Calculations on ZrTl2Cl4IBr (#8) (+1.5% biaxial strain in the (001) plane) with DFT-r2SCAN yield a lattice parameter a of 13.37 Å, a lattice constant b of 7.290 Å, a lattice parameter c of 7.283 Å, a crystal density of 4.795 g cm⁻³, an average nearest-neighbor distance of 2.733 Å and a shortest Cl nearest-neighbour distance of 2.465 Å.